Simulation summary

We ran BLYP on a neutral Ru-on-Ir antisite in Hf3Ru2Ir (P4/mmm) (24-atom cell, from the pure elements) (remark: doubtful: it includes the strain energy of another functional's geometry) and found that its defect formation energy is 0.23 eV.
When a neutral Sc-on-Al antisite (site 1 of 2) in Sc3In3Al2N8 (P3m1) (32-atom cell, from the pure elements) is calculated with r²SCAN, the defect formation energy is -0.55 eV.
We ran r²SCAN on a neutral Ta vacancy (3-fold site) in Ta4IrC2 (P21/m) (28-atom cell, from the pure elements) and found that its defect formation energy is 3.68 eV.
When a neutral Zr vacancy (V<sub>Zr</sub>) (20-fold site) in Co<sub>2</sub>FeZr (C2/m) (36-atom cell, μ<sub>i</sub> = μ<sub>i</sub>(pure element)) is calculated with r²SCAN, the defect formation energy is 3.27 eV.
We ran r2SCAN+SOC on a neutral Al antisite on the Se site (Al<sub>Se</sub>) (site 1 of 4) in Al<sub>4</sub>GaSe<sub>7</sub> (Pmn2<sub>1</sub>) (24-atom cell, μ<sub>i</sub> = μ<sub>i</sub>(pure element)) (remark: doubtful: it includes the strain energy of another functional's geometry) and found that its defect formation energy is 1.89 eV.
When a neutral Au antisite on the Ru site (Au<sub>Ru</sub>) in Zn<sub>2</sub>AuRu (P4/mmm) (32-atom cell, μ<sub>i</sub> = μ<sub>i</sub>(pure element)) is calculated with HSE (remark: doubtful: it includes the strain energy of another functional's geometry), the defect formation energy is -0.19 eV.
We ran r2SCAN+rVV10 on a neutral La vacancy in LaRhSi2 (P21/m) (32-atom cell, from the pure elements) (remark: doubtful: it includes the strain energy of another functional's geometry) and found that its defect formation energy is 4.18 eV.
We ran PET-OMat-S+D3(BJ) (machine-learned potential) on a neutral N vacancy (V<sub>N</sub>) in CdAg<sub>3</sub>RbC<sub>6</sub>N<sub>6</sub> (P312) (34-atom cell, μ<sub>i</sub> = μ<sub>i</sub>(pure element)) and found that its defect formation energy is 5.59 eV.
We ran WC on a neutral Rb vacancy (V<sub>Rb</sub>) in RbBrCl<sub>2</sub> (R-3m) (48-atom cell, μ<sub>i</sub> = μ<sub>i</sub>(pure element)) and found that its defect formation energy is 5.12 eV.
We ran DFT-LDA on a neutral Ru vacancy in Ca2RuIr3Si4 (P-4m2) (40-atom cell, from the pure elements) (remark: doubtful: it includes the strain energy of another functional's geometry) and found that its defect formation energy is 1.88 eV.
When a neutral Fe antisite on the Ti site (Fe<sub>Ti</sub>) in Pt<sub>2</sub>FeTi (P4/mmm) (32-atom cell, μ<sub>i</sub> = μ<sub>i</sub>(pure element)) is calculated with GGA-PBEsol (remark: doubtful), the defect formation energy is 2.06 eV.
We ran PET-OMat-S (machine-learned potential) on a neutral W vacancy (14-fold site) in WMoCr (P3m1) (36-atom cell, from the pure elements) and found that its defect formation energy is 3.12 eV.
We ran WC on the neutral Cu interstitial (Cu<sub>i</sub>) in RhCsSe<sub>2</sub> (R3m) (28-atom cell, μ<sub>i</sub> = μ<sub>i</sub>(pure element)) (remark: doubtful: it includes the strain energy of another functional's geometry) and found that its defect formation energy is 1.87 eV.
When a neutral Se-on-Pd antisite in a sheet of Pd2Se3 (20-atom cell, Pd-rich) is calculated with HSE (remark: doubtful: it includes the strain energy of another functional's geometry), the defect formation energy is 3.25 eV.
When a neutral Cd antisite on the Zn site (Cd<sub>Zn</sub>) (next to 2 S and 2 Se) in Zn<sub>3</sub>Cd<sub>3</sub>S<sub>4</sub>Se<sub>2</sub> (P-4m2) (24-atom cell, μ<sub>i</sub> = μ<sub>i</sub>(pure element)) is calculated with r²SCAN, the defect formation energy is 0.29 eV.
When a neutral Al vacancy (V<sub>Al</sub>) (5-fold site) in Al<sub>11</sub>Sr<sub>3</sub> (Immm) (in the aluminum-rich limit, using a cell of 42 atoms) is calculated with GGA-PBEsol, the defect formation energy is 0.96 eV.
When a neutral Pt antisite on the Ag site (Pt<sub>Ag</sub>) in Ga<sub>2</sub>AgPt<sub>2</sub> (P4/mbm) (30-atom cell, μ<sub>i</sub> = μ<sub>i</sub>(pure element)) is calculated with r²SCAN, the defect formation energy is -0.04 eV.
We ran GGA-PBEsol on a neutral Li vacancy in Li2BaAs2 (I4/mmm) (45-atom cell, from the pure elements) (remark: doubtful) and found that its defect formation energy is 1.34 eV.
We ran PET-OMAD-S (machine-learned potential) on a neutral Al self-interstitial (Al<sub>i</sub>) in Al<sub>2</sub>AsSb (Pm) (24-atom cell, μ<sub>i</sub> = μ<sub>i</sub>(pure element)) and found that its defect formation energy is 1.83 eV.
When a neutral Ge vacancy (V<sub>Ge</sub>) in SnCa<sub>2</sub>GeSe<sub>4</sub> (P2/m) (32-atom cell, μ<sub>i</sub> = μ<sub>i</sub>(pure element)) is calculated with r²SCAN, the defect formation energy is 0.80 eV.
When a neutral Nb vacancy (V<sub>Nb</sub>) in Al<sub>9</sub>NbTa<sub>2</sub> (I4/mmm) (48-atom cell, μ<sub>i</sub> = μ<sub>i</sub>(pure element)) is calculated with GGA-PBEsol, the defect formation energy is 2.60 eV.
We ran TM on a neutral Te vacancy (V<sub>Te</sub>) (site 2 of 2) in Bi<sub>3</sub>SnLa<sub>8</sub>Te<sub>4</sub> (R-3m) (32-atom cell, μ<sub>i</sub> = μ<sub>i</sub>(pure element)) (remark: doubtful: it includes the strain energy of another functional's geometry) and found that its defect formation energy is 4.36 eV.
When a neutral Zr self-interstitial (Zr<sub>i</sub>) in Zr<sub>2</sub>Hf<sub>2</sub>S<sub>3</sub>Se<sub>5</sub> (P1) (48-atom cell, μ<sub>i</sub> = μ<sub>i</sub>(pure element)) is calculated with SevenNet-0+D3(BJ) (machine-learned potential), the defect formation energy is -2.45 eV.
We ran BEEF-vdW on a neutral Zn-on-Hf antisite in ZnHfN2 (I-42d) (32-atom cell, from the pure elements) (remark: doubtful: it includes the strain energy of another functional's geometry) and found that its defect formation energy is 6.56 eV.